Q: What does r2SCAN give for extra In atom at an interstitial site near the amorphous HfO$_{2}$/amorphous InGaZn$_{4}$O$_{7}$ interface (6.8 Å into the amorphous InGaZn4O7 from interface 1, bonded to 5 O at charge +3, Fermi level at the VBM of amorphous InGaZn4O7, against tetragonal In) (remark: one site in one model; includes a wider rearrangement of the stack; the defect moves or rebonds away from this site; not converged with the cell's size; not checked against measurements)?
A: The ΔH$_{f}$ (q = +3) is -4.70 eV.

Task: estimate the HSE06 + one-dimensional multiphonon theory result for the H$_{i}$–Ba$_{Hf}$ pair in monoclinic HfO$_{2}$ (spin-polarized, total moment 1 μB at charge state -2 and 0 μB at charge state -3) (remark: one charge is never the lowest (negative U); the host also self-traps holes; from an extrapolated curve; other routes probably dominate; such values missed their lab check badly, and real capture can be far faster).
Answer: hole capture cross section by direct multiphonon emission at 300 K for the defect in charge state -3 3.4e-16 cm², hole capture cross section by direct multiphonon emission at 150 K for the defect in charge state -3 2.2e-16 cm², hole capture cross section by direct multiphonon emission at 450 K for the defect in charge state -3 7.5e-16 cm², hole capture coefficient C$_{p}$ at 300 K by direct multiphonon capture, initial charge state -3 2.3e-09 cm³/s and E$_{a}$(σ$_{p}$) near 300 K, q = -3 before capture 0.04 eV

Q: What does r2SCAN give for an ordered alloy with bismuth at a site fraction x = 1/8 on the phosphorus sublattice of InP in F$\bar{4}$3m (electrically neutral F$\bar{4}$3m cell of In$_{8}$P$_{7}$Bi, tensile test along [111], fully relaxed apart from the imposed strain)?
A: The lateral strain normal to both the tensile axis and [1$\bar{1}$0] at 1% elongation is -0.2 %, the lateral strain normal to both the tensile axis and [1$\bar{1}$0] at 2.5% elongation is -0.5 %, the lateral strain normal to both the tensile axis and [1$\bar{1}$0] at 5% elongation is -1.0 %, the lateral strain normal to both the tensile axis and [1$\bar{1}$0] at 7.5% elongation is -1.4 %, the lateral strain normal to both the tensile axis and [1$\bar{1}$0] at 10% elongation is -1.7 % and the lateral strain normal to both the tensile axis and [1$\bar{1}$0] at 12.5% elongation is -1.9 %.

Q: What does optB88-vdW//rev-vdW-DF2 give for Al(Me-amd)Cl adsorbed on Al/Cu-terminated η2-CuAl(001) (axes b < c < a) (Me-amd: N,N'-dimethylacetamidinate) (remark: the same calculation in rev-vdW-DF2 missed its lab check)?
A: The formation energy referenced to solid Al and gas-phase CH$_{4}$, NH$_{3}$, HCl and H$_{2}$ is -0.33 eV.

Q: What does PBEsol ΔSCF on r²SCAN+rVV10 geometries give for a surface Ge atom (bonded to 3 Ge, and to Mo of the adsorbate; level with the adsorbate-free surface's top heavy atom) beside the adsorbed product of the step Ge-H* + MoO2Cl2 → Ge-MoO2Cl* + HCl on H-terminated Ge(111) (one H per top-layer Ge atom) (areal coverage of 0.80 per square nanometer) (remark: its lab check passed, but had no case like this; a 3p hole stands in for the 3d one; the product may have lower forms)?
A: The Ge 3d5/2 BE (vs. E$_{vac}$ of the adsorbate-free surface, one-point calibration to experiment) is 33.81 eV and the E$_{B}$(Ge 3d5/2) − E$_{B}$(substrate Ge 3d5/2) is 0.00 eV.

Q: What does PW6B95-D3(BJ)//ωB97X-D3(BJ) give for the product complex of the gas-phase silylation MnCp2 + SiH4 → Mn(SiH3)Cp + CpH (sextet) (remark: not checked against measurements; a ground state's spin is unsure)?
A: The H(298 K) − ΣH(free reactants, 298 K) is 75.0 kJ mol⁻¹.

Task: estimate the DD-PBE0 on HSE06 geometries result for Ge on Zr's site next to Sr on Zr's site in monoclinic ZrO2 in P21/c (charge -1, spin 1/2, about C1 symmetry, nucleus: Zr with 7 O at 2.07 to 2.21 Å, 2.16 Å from the atom with the most spin) (remark: this charge is never the stable one).
Answer: integrated spin magnetization in the atom's Voronoi volume -0.006 electrons

Task: estimate the DD-r²SCAN result for the V$_{In}$–Si$_{Ga}$ pair in GaInO$_{4}$Zn in P2/m (cation-ordered structure, In site coordinated by 6 O, average distance 2.19 Å, total magnetic moment 1 μB for q = -1 and 0 μB for q = -2) (remark: such barriers missed their lab check, and real ones can be far lower).
Answer: electron capture barrier E$_{b}$ (classical, CCD, initial charge state q = -1) 0.13 eV, nonradiative electron capture barrier in the Marcus approximation, charge state -1 before capture 0.16 eV and Marcus activation energy for hole capture by the defect in charge state -2 0.09 eV

Task: estimate the r²SCAN on HSE06 geometries result for B on Si's site next to Ge on Si's site in 4H-SiC in P63mc (4H polytype, charge 0, spin 1/2, on the hexagonal site of Si and the hexagonal site of Si, about C1 symmetry, nucleus: Si with 4 C at 1.86 to 1.90 Å, 1.86 Å from the atom with the most spin) (remark: the isotropic part lacks core polarization).
Answer: isotropic HFCC of ²⁹Si 27.3 MHz and axial spin-dipolar term b of the ²⁹Si A-tensor (A∥ = a$_{iso}$ + 2b) 0.69 MHz

Q: What does RPBE//r²SCAN+rVV10 give for the reaction O-ZnCl* + Sb(SiMe3)3 → O-Zn(Sb(SiMe3)2)* + SiMe3Cl (ligand swap with a co-reactant; following O-H* + ZnCl2 → O-ZnCl* + HCl; the grafted Zn is bonded to one O and one OH of the surface) on α-cristobalite SiO2(101) with 4.9 single silanols per nm² (1.63 nm² cell) (remark: not checked against measurements; a lower path may exist)?
A: The activation barrier from the adsorbed state is 1.24 eV, the relative energy of the transition state (zero = separated reactants) is 1.07 eV and the E$_{a}$,rev (from adsorbed products) is 1.13 eV.

Q: What does DD-PBE0 on HSE06 geometries give for the Si$_{Ga}$–Cd$_{Ga}$ pair in wurtzite GaN in P6$_{3}$mc (q = +1, S = 1/2, approximately C1 symmetry)?
A: The combined contribution of all cadmium atoms to the net spin magnetisation is 0.04 electrons, the combined contribution of all gallium atoms to the net spin magnetisation is -0.02 electrons, the combined contribution of all nitrogen atoms to the net spin magnetisation is 0.98 electrons and the combined contribution of all silicon atoms to the net spin magnetisation is 0.00 electrons.

Q: What does rev-vdW-DF2 give for the reaction Rh(MeCp)(chd)* → Rh(MeCp)* + chd* on Rh(111) precovered with 1.3 (MeCp) per nm² (1.57 nm² cell, chd: 1,3-cyclohexadiene) (remark: this method missed its lab check on clean surfaces' barriers; the barrier may be too high, as the path starts above the reactants' lowest state; the saddle is mainly another motion than the bond's breaking)?
A: The E$_{a}$ from the adsorbed reactant is 1.35 eV and the transition-state energy referenced to the vapour-phase reactant is 0.35 eV.

Task: estimate the PBEsol result for a single Zr adatom at a close-packed step of W(110) (remark: the same calculation in r2SCAN+rVV10 missed its lab check on barriers).
Answer: hopping activation energy on the upper side of the step, on the terrace 0.465 eV, hop barrier for an adatom attached at the step's foot, moving along the step 0.592 eV, E$_{a}$ for step descent by hopping (initial state at the upper step edge) 1.740 eV, Ehrlich–Schwoebel barrier for hopping (step-descent saddle energy minus terrace saddle energy) 1.695 eV, interlayer diffusion barrier by the exchange (push-out) mechanism, from the upper step edge 1.623 eV and excess energy of the exchange-descent transition state over the terrace-diffusion transition state 1.577 eV

Q: What does PBEsol ΔSCF on HSE06 geometries give for an O atom (bonded to 1 Ga at 1.86 Å, 1 Hf at 2.08 Å and 1 In at 2.12 Å; 2.1 Å from the defect's centre; 1.8 Å into the amorphous InGa3Zn2O8 from the interface) at a Ga vacancy with added 3 H (charge +3; spin moment 1 μB; 2.4 Å into the amorphous InGa3Zn2O8 from the interface) in a stack of a-HfO$_{2}$/a-InGa$_{3}$Zn$_{2}$O$_{8}$ stack (remark: atoms' shifts narrowly missed their lab check; one small model of the interface; the mean of any spin-split line; includes a wider rearrangement of the stack; an unsure alignment; atoms move off their sites)?
A: The E$_{B}$ − ⟨E$_{B}$⟩ for O 1s (average taken inside the amorphous InGa$_{3}$Zn$_{2}$O$_{8}$ without the defect) is 0.64 eV.

Task: estimate the RPBE on r²SCAN geometries result for the Mn$_{Al}$ defect in AlRh in Pm$\bar{3}$m (remark: not checked against measurements).
Answer: heat of solution of manganese (references: bulk Mn and bulk Al) 1.15 eV

Task: estimate the DD-PBE0 on HSE06 geometries result for the Pd$_{Zn}$ defect in wurtzite OZn in P6$_{3}$mc (charge -1, spin 1/2, about Cs symmetry, nucleus: Pd with 3 O at 2.10 to 2.31 Å, part of the defect and with the most spin).
Answer: integrated spin magnetization in the atom's Voronoi volume 0.760 electrons

Task: estimate the rev-vdW-DF2 result for an ordered monolayer of the phosphonic acid C10H6F17O3P (R-PO(OH)2 → RPO3H* + H*, R = 1H,1H,2H,2H-perfluorodecyl, H* on a surface anion) on bare rutile TiO$_{2}$(110) (remark: this kind of calculation missed its lab check; sensitive to the slab's thickness).
Answer: packing density with the lowest energy per molecule among 2.09, 2.61 and 3.49 2.09 molecules/nm²

Task: estimate the LAK on r²SCAN geometries result for an O atom (bonded to 2 Ga and 1 Zn; 2.78 Å from the defect) at an O vacancy holding one H (charge -1; as H on metal; the missing O was bonded to 2 Ga and 1 Zn; nearest metals Ga at 1.4 Å, Ga at 2.0 Å, Zn at 2.0 Å, Ga at 3.3 Å and Ga at 3.5 Å) in a-Ga-Zn-O (cation ratio Ga:Zn = 1:1) (remark: such values missed their lab check; a learned potential made the glass; metals trap two of the electrons; includes a lasting rearrangement of the glass).
Answer: ¹⁷O quadrupolar coupling constant C_Q 5.32 MHz

Q: What does r²SCAN ΔSCF on r²SCAN+rVV10 geometries give for an I atom (bonded to Ti) of intact adsorbed TiI4 on bare (0001) surface of α-Al$_{2}$O$_{3}$ (areal coverage of 0.73 per square nanometer) (remark: not checked against measurements; partly dissociated, with a bond stretched by over 18%; at best metastable, as a reacted form is lower; less sure, as electrons probably drifted into a level that the hole pulls down)?
A: The core-level I 3d5/2 binding-energy shift (relative to I bonded to Ti in gaseous titanium tetraiodide) is -2.13 eV and the final-state (screening) part of the I 3d5/2 shift (relative to I bonded to Ti in gaseous titanium tetraiodide) is -1.13 eV.

Task: estimate the HSE06 result for In on Al's site in Ga7AlAs8 in F-43m (an ordered alloy, with the pure elements as reservoirs) (remark: not checked against measurements).
Answer: formation energy (E$_{F}$ = E$_{g}$/2) 0.73 eV, most stable charge state with the Fermi level at midgap 0.00 e and defect formation energy at the valence band maximum (q = 0) 0.73 eV

Q: What does rev-vdW-DF2 give for the reaction Ir(C2H4)2(acac)(g) + 43/2 O3(g) → Ir(s) + 7 CO2(g) + 2 CO(g) + 43/2 O2(g) + 15/2 H2O(g) (acac: acetylacetonate) (remark: this method missed its lab check, putting depositions too far uphill)?
A: The reaction energy without zero-point or thermal corrections is -71.49 eV, the Δ$_{r}$G at 200 °C, p$_{i}$ = 1 bar for every gas is -82.10 eV, the Δ$_{r}$G at 300 °C, p$_{i}$ = 1 bar for every gas is -84.35 eV and the Δ$_{r}$G at 400 °C, p$_{i}$ = 1 bar for every gas is -86.55 eV.

Task: estimate the HSE06//r²SCAN+rVV10 result for the removal of one surface atom as SrBr2(g) on initially bare tetragonal SrTiO3(001), TiO2-ended, after replacing 5.0 O per nm² by 2 Br each (1.21 nm² cell) (remark: not checked against measurements; a rebuilt layer, which a real surface needn't reach; an upper bound).
Answer: minimum removal energy over the sites sampled, any ligands coming from the surface 1.54 eV

Task: estimate the RPBE//rev-vdW-DF2 result for (CH3)3CNH2 adsorbed on Ru(0001) precovered with 2.9 tmm per nm² (1.02 nm² cell, tmm: trimethylenemethane) (remark: the same calculation in rev-vdW-DF2 missed its lab check on clean surfaces; it binds differently on the clean surface).
Answer: weakening of adsorption relative to the clean surface (positive if weaker) 0.44 eV

Task: estimate the LAK with a full core hole on r²SCAN geometries result for an O atom (neighbours In at 2.10 Å (which has 6 O), In at 2.19 Å (5 O), In at 2.21 Å (5 O), In at 2.27 Å (6 O)) in a-In-Zn-O (cation ratio In:Zn = 5:1) (quenched sample no. 7, free of defects, convolved with a 1 eV broadening function, energies calibrated on the observed peak of ZnO) (remark: not checked against measurements; a learned potential made the glass).
Answer: X-ray absorption cross-section σ at O K-edge peak 1 of 4 1.03 Mb, X-ray absorption cross-section σ at the 2nd of 4 O K-edge peaks 0.55 Mb, O K-edge NEXAFS cross section at the 3rd of 4 maxima 0.76 Mb and O K-edge XAS peak cross-section (peak 4 of 4) 0.51 Mb

Task: estimate the r²SCAN+rVV10 on rescaled r²SCAN geometries result for the C$_{i}$ defect in B$_{2}$Zr in P6/mmm (C in its ground-state site, adjacent to 2 B, carbon reference state: diamond) (remark: not checked against measurements).
Answer: solution energy without ZPE correction 4.55 eV

Task: estimate the HSE06 on r²SCAN+rVV10 geometries result for wurtzite AlN with 8.33% Ca and 8.33% Hf on the cation sublattice ((0001)-oriented film at -2% epitaxial strain, biaxial, one Al$_{40}$Ca$_{4}$Hf$_{4}$N$_{48}$ special quasirandom structure, uniform switching through the hexagonal layered (h-BN-type) phase).
Answer: computed band gap (at the transition state) 3.14 eV

Q: What does LAK on r²SCAN geometries give for a Zn atom (bonded to 4 O; 3.38 Å from the defect) at an O vacancy holding two H (charge 0; as two H on metals; the missing O was bonded to 2 In and 2 Zn; nearest metals Zn at 2.1 Å, Zn at 2.1 Å, In at 2.2 Å, In at 2.8 Å and Zn at 3.2 Å) in a-In-Zn-O (cation ratio In:Zn = 1:5) (remark: such values missed their lab check; a learned potential made the glass)?
A: The ⁶⁷Zn NMR quadrupolar coupling parameter C_Q is -18.6 MHz.

Q: What does LDA give for a bilayer of HfSSe (S-Hf-Se from the bottom) on GaSe sliding from AbbA BcA to AbbA CaB stacking (anion positions in capital letters, lowest plane first, strained to remove the lattice mismatch) (remark: not checked against measurements)?
A: The lattice constant a is 3.663 Å, the change in the electrostatic potential step (top vacuum minus bottom vacuum) is 63.4 mV, the 2D switchable OOP polarization (half the absolute change in dipole moment per area) is 0.281 pC/m, the sliding barrier out of AbbA BcA stacking is 23.82 meV per unit cell, the sliding barrier per area (out of AbbA BcA stacking) is 2.050 meV/Å² and the energy barrier for sliding out of AbbA CaB stacking is 3.58 meV per unit cell.

Task: estimate the harmonic transition-state theory on RPBE//rev-vdW-DF2 result for *RuHCl3 → *RuCl3 + *H on the Al/Ru-terminated RuAl(110) facet.
Answer: log10 of the forward rate coefficient in s⁻¹ at 200 °C 8.0, log10 of the forward rate coefficient in s⁻¹ at 300 °C 8.9, log10 of the forward rate coefficient in s⁻¹ at 400 °C 9.5 and log₁₀(k_−1/s⁻¹), reverse step, per site with θ = 1 for each reacting adsorbate, T = 300 °C 10.8

Q: What does r²SCAN with HSE06 band edges give for the Au$_{i}$ defect in ferroelectric LiO$_{3}$Ta in R3c (optimal growth conditions for doping, Au at 0 eV on a chemical-potential scale where the pure element is 0) (remark: a lower state may be missing; an unsure finite-size correction; the guest may have taken a host atom's site; not checked against measurements)?
A: The defect formation energy at the valence band maximum (q = +5) is -7.08 eV and the defect formation energy at the valence band maximum (q = +4) is -5.35 eV.

Q: What does HSE06 on r²SCAN geometries give for an O atom (bonded to 4 Ga; 3.18 Å from the defect) at an O vacancy (charge +2; the missing O was bonded to 1 In and 2 Ga; nearest metals In at 2.4 Å, Ga at 2.9 Å, In at 3.3 Å, Ga at 3.4 Å and Ga at 3.5 Å) in a-In-Ga-O (cation ratio In:Ga = 1:1) (remark: such values missed their lab check; a learned potential made the glass; includes a lasting rearrangement of the glass)?
A: The ¹⁷O quadrupolar coupling constant C_Q is -3.91 MHz.

Task: estimate the PBEsol on r²SCAN geometries result for In on C's site in Mo2C in Pbcn (rich limits set by the pure elements or spontaneous vacancies, ignoring other compounds) (remark: not checked against measurements).
Answer: defect formation energy of dissolved In, Mo-rich chemical potentials, bulk In reference 7.25 eV and defect formation energy of dissolved In, C-rich chemical potentials, bulk In reference 7.86 eV